Calculated properties

[PBEsol (partly with r2SCAN force constants) + T-matrix and Boltzmann transport] 4H-SiC (P6_3mc, no. 186), carbon-site hydrogen (HC), 4H polytype, quasi-cubic (k) C site, charge -1, H relaxed off the site, no free-carrier scattering, 1e20 defects/cm³, averaged over directions (remark: the same calculation in r2SCAN missed its lab check on dopants that give free carriers; the defect's scattering is probably a little low; from a small supercell, whose images affect the defect strongly; rough, as a distortion around the defect is nearly unstable): lattice thermal conductivity κL at room temperature for a boundary mean free path of 20 nm = 22.3 W/mK, lattice thermal conductivity κL at room temperature for a boundary mean free path of 100 nm = 41.3 W/mK, lattice thermal conductivity κL at room temperature for a boundary mean free path of 1000 nm = 58.1 W/mK
[PBEsol (partly with r2SCAN force constants) + T-matrix and Boltzmann transport] ZnInGaO4 (R3m), interstitial B, ordered model, charge +3, no free-carrier scattering, 1e20 defects/cm³, averaged over directions (remark: the same calculation in r2SCAN missed its lab check on dopants that give free carriers; the defect's scattering is probably a little low; the real, disordered material conducts heat much less well): κ_lat at room temperature with defect-induced IFC changes alone (defect mass set to zero) = 12.9 W/mK